Simulation summary

crystal; symmetry; method; density of states at the Fermi energy [per eV per atom]
Ba2Sr2Ga3; C2/m; DFT-r2SCAN; 0.69
Al4Y5; C2/m, No. 12; DFT-r2SCAN; 0.51